First-principles data

We ran DD-PBE0 on HSE06 geometries on Au on Si's site next to Se on Si's site in diamond cubic Si (Fd-3m) (charge +2, spin 1/2, about Cs symmetry, nucleus: Si with 4 Si at 2.35 to 2.37 Å, 7.82 Å from the atom with the most spin, mean of 2 alike) and found that its Voronoi atomic spin population ρ is 0.019 electrons.
We ran HSE06 on r2SCAN geometries on a Zn atom (bonded to 4 O; 3.48 Å from the defect) at an O vacancy holding one H (charge -1; as H on metal; the missing O was bonded to 2 In and 2 Zn; nearest metals In at 2.0 Å, Zn at 2.0 Å, In at 2.1 Å, Zn at 2.3 Å and Ga at 3.4 Å) in amorphous In-Ga-Zn oxide (In:Ga:Zn = 2:1:2) (remark: such values missed their lab check; a learned potential made the glass; it may ionize in a larger cell; metals trap two of the electrons, and in HSE06 such forms are almost never as stable as charge +1) and found that its ⁶⁷Zn NQCC (C_Q) is 17.8 MHz.
We ran LDA on r2SCAN+rVV10 geometries on ferroelectric orthorhombic (Pca2_1) HfO2(111) sandwiched between short-circuited V(111) electrodes (6 cation layers in the film, V (bcc, Im-3m) strained to the film's in-plane lattice, sharp-interface monodomain model, P defined with respect to cubic fluorite) (remark: the same calculation in HSE06 missed its lab check; an electrode reconstructed) and found that its electron SBH at the interface on the tail side of the polarization vector is 1.02 eV, its electron injection barrier at the electrode to which the polarization points is 1.16 eV, its p-type Schottky barrier with polarisation pointing away from the interface is 3.26 eV and its hole barrier height for polarization directed toward the interface is 3.11 eV.
We ran ωB97M-V/SMD//B3LYP-D4 on the aqueous cleavage of the Si-O bond of Si(CH=CH2)(CH3)2-OSiH3 (a cluster model of a silylated oxide or low-k film) by water (helped by H3PO4) (microsolvated by 3 extra waters, 1 mol/L etchant, associative route) (remark: this method missed its lab check) and found that its ΔE_elec of the reactant complex vs. separated reactants is -41.2 kJ mol⁻¹, its electronic energy of the first saddle point (Si–O bond making with 2 H transfers) relative to the separated-reactant asymptote is 42.0 kJ mol⁻¹, its electronic energy change on forming the intermediate adduct from the isolated reactants is 34.5 kJ mol⁻¹, its relative electronic energy of TS2 (Si–O scission with 2 H transfers, separated reactants = 0) is 43.2 kJ mol⁻¹ and its electronic energy of the post-reaction complex with respect to the separated reactants is -25.6 kJ mol⁻¹.